Within harmonic transition-state theory on optB88-vdW//rev-vdW-DF2, the reaction AlCpCl* → AlCl* + (Cp)* on Al/Ni-terminated NiAl(110) (remark: the same calculation in rev-vdW-DF2 missed its lab check on barriers) is found to have a log10(k_1/s⁻¹), forward step, T = 200 °C of 6.9, a log10(k_1/s⁻¹), forward step, T = 300 °C of 7.8, a log10(k_1/s⁻¹), forward step, T = 400 °C of 8.4 and a log10 of the reverse rate constant in s⁻¹ at 300 °C, per site at unit coverages of 11.2. Within harmonic transition-state theory on optB88-vdW//rev-vdW-DF2, *SiBr3Cl → *SiBr3 + *Cl on Mo3Si(110) (Si-terminated) (remark: the same calculation in rev-vdW-DF2 missed its lab check on barriers; DFT didn't follow the whole path) is found to have a log10(k_1/s⁻¹), forward step, T = 200 °C of 10.2, a log10(k_1/s⁻¹), forward step, T = 300 °C of 10.6, a log10(k_1/s⁻¹), forward step, T = 400 °C of 10.8, a log10 of the reverse rate constant in s⁻¹ at 300 °C, per site at unit coverages of -1.6 and a log10 of the reaction probability per gas-surface collision at 300 °C of -0.7. the CH3C(CH2)NC(CH2)N* fragmentation step giving CH3CCH2* + CH2C(N)N* on a NiSi(111) slab with an Ni/Si mixed termination was studied in harmonic transition-state theory on optB88-vdW//rev-vdW-DF2 (remark: the same calculation in rev-vdW-DF2 missed its lab check on barriers), where its log10(k_1/s⁻¹), forward step, T = 200 °C equals 0.8, its log10(k_1/s⁻¹), forward step, T = 300 °C equals 3.1, its log10(k_1/s⁻¹), forward step, T = 400 °C equals 4.7 and its log10 of the reverse rate constant in s⁻¹ at 300 °C, per site at unit coverages equals -4.3. the reaction Ru(C6H6)* + O* → Ru* + cyclo[CH(O)CHCHCHCHCH]* on Ru(0001) was studied in harmonic transition-state theory on optB88-vdW//rev-vdW-DF2 (remark: the same calculation in rev-vdW-DF2 missed its lab check on barriers; the saddle is only one stage's, and another may be higher; the barrier may be too low, as DFT didn't follow the whole path; DFT didn't follow the whole path), where its log10(k_f/s⁻¹) at 200 °C, per site at unit coverages equals -13.8, its log10(k_f/s⁻¹) at 300 °C, per site at unit coverages equals -9.5, its log10(k_f/s⁻¹) at 400 °C, per site at unit coverages equals -6.5 and its log10 of the reverse rate constant in s⁻¹ at 300 °C, per site at unit coverages equals 1.1. the reaction Al(Me-amd)(CH3)2* → Al(Me-amd)(CH3)* + CH3* on Cu(111) (Me-amd: N,N'-dimethylacetamidinate) was studied in harmonic transition-state theory on r2SCAN+rVV10//rev-vdW-DF2 (remark: the same calculation in rev-vdW-DF2 missed its lab check on barriers), where its log10(k_1/s⁻¹), forward step, T = 200 °C equals 9.3, its log10(k_1/s⁻¹), forward step, T = 300 °C equals 10.1, its log10(k_1/s⁻¹), forward step, T = 400 °C equals 10.6, its log10 of the reverse rate constant in s⁻¹ at 300 °C, per site at unit coverages equals 6.9 and its log10 of the reaction probability per gas-surface collision at 300 °C equals 0.0. Within harmonic transition-state theory on r2SCAN+rVV10//rev-vdW-DF2, CCCC(a) → 2 C2(a) over Rh(111) (remark: the same calculation in rev-vdW-DF2 missed its lab check on barriers; the slab's lower magnetic state isn't used) is found to have a log10(k_1/s⁻¹), forward step, T = 200 °C of -3.4, a log10(k_1/s⁻¹), forward step, T = 300 °C of -0.5, a log10(k_1/s⁻¹), forward step, T = 400 °C of 1.5 and a log10 of the reverse rate constant in s⁻¹ at 300 °C, per site at unit coverages of 0.0. the WO2Cl2 + SiH3 → WO2Cl + SiH3Cl reaction with all species adsorbed on the Si-terminated (112) surface of the tetragonal phase of WSi2 was studied in harmonic transition-state theory on RPBE//rev-vdW-DF2, where its log10(k_f/s⁻¹) at 200 °C, per site at unit coverages equals -0.8, its log10(k_f/s⁻¹) at 300 °C, per site at unit coverages equals 1.5, its log10(k_f/s⁻¹) at 400 °C, per site at unit coverages equals 3.0 and its log10 of the reverse rate constant in s⁻¹ at 300 °C, per site at unit coverages equals 2.8. Within harmonic transition-state theory on rev-vdW-DF2, the reaction B2* → 2 B* on Si-terminated PtSi(011) (axes b < a < c) (remark: this method missed its lab check on barriers; the saddle has no imaginary mode on a rigid slab; the barrier may be too low, as DFT didn't follow the whole path) is found to have a log10(k_1/s⁻¹), forward step, T = 200 °C of -1.1, a log10(k_1/s⁻¹), forward step, T = 300 °C of 1.3, a log10(k_1/s⁻¹), forward step, T = 400 °C of 3.0 and a log10 of the reverse rate constant in s⁻¹ at 300 °C, per site at unit coverages of 7.0. the elementary step CH2NH2* + * → CHNH2* + H* on Mo(110) was studied in harmonic transition-state theory on rev-vdW-DF2 (remark: this method missed its lab check on barriers), where its log10(k_1/s⁻¹), forward step, T = 200 °C equals 8.3, its log10(k_1/s⁻¹), forward step, T = 300 °C equals 9.1, its log10(k_1/s⁻¹), forward step, T = 400 °C equals 9.7 and its log10 of the reverse rate constant in s⁻¹ at 300 °C, per site at unit coverages equals 5.2. the reaction CH2CHCHC* → CHCHCHC* + H* on Si-terminated ZrSi2(021) (axes c < a < b) was studied in harmonic transition-state theory on RPBE//rev-vdW-DF2, where its log10(k_1/s⁻¹), forward step, T = 200 °C equals 1.6, its log10(k_1/s⁻¹), forward step, T = 300 °C equals 3.5, its log10(k_1/s⁻¹), forward step, T = 400 °C equals 4.9 and its log10 of the reverse rate constant in s⁻¹ at 300 °C, per site at unit coverages equals 5.3. the reaction Al(CH3CH(CH2)CH3)2(CH2CHCH2)* → Al(CH3CH(CH2)CH3)2* + CH2CHCH2* on Al/Rh-terminated RhAl(110) was studied in harmonic transition-state theory on rev-vdW-DF2 (remark: this method missed its lab check on barriers; a bond is so stretched that an adsorbate may be little more than its pieces; the barrier may be far too high, as the path may not begin at the reactant's lowest pose; the path may not begin at the reactant's pose; no saddle was found on the path), where its log10(k_1/s⁻¹), forward step, T = 200 °C equals 8.5, its log10(k_1/s⁻¹), forward step, T = 300 °C equals 9.3 and its log10(k_1/s⁻¹), forward step, T = 400 °C equals 9.9. the reaction Al(CH3CH(CH2)CH3)2F* → Al(CH3CH(CH2)CH3)F* + CH3CH(CH2)CH3* on Al-terminated Al3Ta(110) was studied in harmonic transition-state theory on rev-vdW-DF2 (remark: this method missed its lab check on barriers), where its log10(k_1/s⁻¹), forward step, T = 200 °C equals 7.8, its log10(k_1/s⁻¹), forward step, T = 300 °C equals 8.9, its log10(k_1/s⁻¹), forward step, T = 400 °C equals 9.6, its log10 of the reverse rate constant in s⁻¹ at 300 °C, per site at unit coverages equals 10.0 and its log10 of the reaction probability per gas-surface collision at 300 °C equals 0.0. Within harmonic transition-state theory on RPBE//rev-vdW-DF2, *AlH(CH3)2F → *AlH(CH3)2 + *F on RuAl(100) (Al-terminated) is found to have a log10(k_1/s⁻¹), forward step, T = 200 °C of 8.6, a log10(k_1/s⁻¹), forward step, T = 300 °C of 9.3, a log10(k_1/s⁻¹), forward step, T = 400 °C of 9.9 and a log10 of the reverse rate constant in s⁻¹ at 300 °C, per site at unit coverages of 9.5. *CHOH → *HCO + *H on the Al/Sc-terminated Al3Sc(111) facet was studied in harmonic transition-state theory on RPBE//rev-vdW-DF2, where its log10(k_1/s⁻¹), forward step, T = 200 °C equals 7.1, its log10(k_1/s⁻¹), forward step, T = 300 °C equals 8.1, its log10(k_1/s⁻¹), forward step, T = 400 °C equals 8.9 and its log10 of the reverse rate constant in s⁻¹ at 300 °C, per site at unit coverages equals 3.1. the elementary step CCHCHCO* + * → CCCHCO* + H* on W(110) was studied in harmonic transition-state theory on r2SCAN+rVV10//rev-vdW-DF2 (remark: the same calculation in rev-vdW-DF2 missed its lab check on barriers), where its log10(k_1/s⁻¹), forward step, T = 200 °C equals 1.5, its log10(k_1/s⁻¹), forward step, T = 300 °C equals 3.5, its log10(k_1/s⁻¹), forward step, T = 400 °C equals 5.0 and its log10 of the reverse rate constant in s⁻¹ at 300 °C, per site at unit coverages equals 1.8. Within harmonic transition-state theory on optB88-vdW//rev-vdW-DF2, dissociation of adsorbed SiH2CH2CHCH2 into adsorbed SiHCH2CHCH2 and an adsorbed H atom on Si-terminated MnP-type RhSi(011) (axes b < a < c) (remark: the same calculation in rev-vdW-DF2 missed its lab check on barriers; no saddle was found on the path) is found to have a log10(k_1/s⁻¹), forward step, T = 200 °C of 9.2, a log10(k_1/s⁻¹), forward step, T = 300 °C of 10.1, a log10(k_1/s⁻¹), forward step, T = 400 °C of 10.7 and a log10 of the reverse rate constant in s⁻¹ at 300 °C, per site at unit coverages of 7.7. Within harmonic transition-state theory on optB88-vdW//rev-vdW-DF2, the surface reaction NH2N(ads) → NH2(ads) + N(ads) on TiN(100) with mixed N/Ti termination (remark: the same calculation in rev-vdW-DF2 missed its lab check on barriers) is found to have a log10(k_1/s⁻¹), forward step, T = 200 °C of 1.5, a log10(k_1/s⁻¹), forward step, T = 300 °C of 3.5, a log10(k_1/s⁻¹), forward step, T = 400 °C of 4.9 and a log10 of the reverse rate constant in s⁻¹ at 300 °C, per site at unit coverages of -0.7. Within harmonic transition-state theory on r2SCAN+rVV10//rev-vdW-DF2, the reaction CH3F* → CH3* + F* on Mo/N-terminated β-Mo2N(001) (remark: the same calculation in rev-vdW-DF2 missed its lab check on barriers) is found to have a log10(k_1/s⁻¹), forward step, T = 200 °C of 5.4, a log10(k_1/s⁻¹), forward step, T = 300 °C of 6.4, a log10(k_1/s⁻¹), forward step, T = 400 °C of 7.2, a log10 of the reverse rate constant in s⁻¹ at 300 °C, per site at unit coverages of -11.7 and a log10 of the reaction probability per gas-surface collision at 300 °C of -3.6. Within harmonic transition-state theory on optB88-vdW//rev-vdW-DF2, the reaction MoCl2* + H* → MoCl* + HCl* on Mo/Si-terminated tetragonal MoSi2(110) (remark: the same calculation in rev-vdW-DF2 missed its lab check on barriers) is found to have a log10(k_f/s⁻¹) at 200 °C, per site at unit coverages of -5.6, a log10(k_f/s⁻¹) at 300 °C, per site at unit coverages of -2.3, a log10(k_f/s⁻¹) at 400 °C, per site at unit coverages of 0.0 and a log10 of the reverse rate constant in s⁻¹ at 300 °C, per site at unit coverages of 12.7. Within harmonic transition-state theory on optB88-vdW//rev-vdW-DF2, the reaction Al(CH3CH(CH2)CH3)(N(CH3)2)* → Al(CH3CH(CH2)CH3)* + N(CH3)2* on Al-terminated γ-TiAl(110) (remark: the same calculation in rev-vdW-DF2 missed its lab check on barriers) is found to have a log10(k_1/s⁻¹), forward step, T = 200 °C of 5.4, a log10(k_1/s⁻¹), forward step, T = 300 °C of 6.8, a log10(k_1/s⁻¹), forward step, T = 400 °C of 7.8 and a log10 of the reverse rate constant in s⁻¹ at 300 °C, per site at unit coverages of 8.7. the reaction CCHCHCHC* → CCHCCHC* + H* on Ni(111) was studied in harmonic transition-state theory on r2SCAN+rVV10//rev-vdW-DF2 (remark: the same calculation in rev-vdW-DF2 missed its lab check on barriers), where its log10(k_1/s⁻¹), forward step, T = 200 °C equals 2.5, its log10(k_1/s⁻¹), forward step, T = 300 °C equals 4.3, its log10(k_1/s⁻¹), forward step, T = 400 °C equals 5.6 and its log10 of the reverse rate constant in s⁻¹ at 300 °C, per site at unit coverages equals 8.4. Within harmonic transition-state theory on rev-vdW-DF2, the reaction C2H6* → C2H5* + H* on N-terminated ε-TaN(10-11) (remark: this method missed its lab check on barriers) is found to have a log10(k_1/s⁻¹), forward step, T = 200 °C of 10.2, a log10(k_1/s⁻¹), forward step, T = 300 °C of 10.7, a log10(k_1/s⁻¹), forward step, T = 400 °C of 11.0, a log10 of the reverse rate constant in s⁻¹ at 300 °C, per site at unit coverages of 2.4 and a log10 of the reaction probability per gas-surface collision at 300 °C of -0.3. Within harmonic transition-state theory on rev-vdW-DF2, the reaction Co(acac)* → Co* + acac* on Co(0001) (acac: acetylacetonate) (remark: this method missed its lab check on barriers; the saddle has no imaginary mode on a rigid slab) is found to have a log10(k_1/s⁻¹), forward step, T = 200 °C of 6.2, a log10(k_1/s⁻¹), forward step, T = 300 °C of 7.2, a log10(k_1/s⁻¹), forward step, T = 400 °C of 7.9 and a log10 of the reverse rate constant in s⁻¹ at 300 °C, per site at unit coverages of 8.8. the elementary step cyclo[C(CH2CH3)(SiCl)CHCHCHCH]* ⟶ cyclo[C(CH2CH3)(Si)CHCHCHCH]* + Cl* on the Ni-terminated (100) facet of δ-Ni2Si in the cell setting b < a < c was studied in harmonic transition-state theory on optB88-vdW//rev-vdW-DF2 (remark: the same calculation in rev-vdW-DF2 missed its lab check on barriers), where its log10(k_1/s⁻¹), forward step, T = 200 °C equals 8.3, its log10(k_1/s⁻¹), forward step, T = 300 °C equals 9.1, its log10(k_1/s⁻¹), forward step, T = 400 °C equals 9.7 and its log10 of the reverse rate constant in s⁻¹ at 300 °C, per site at unit coverages equals 5.5.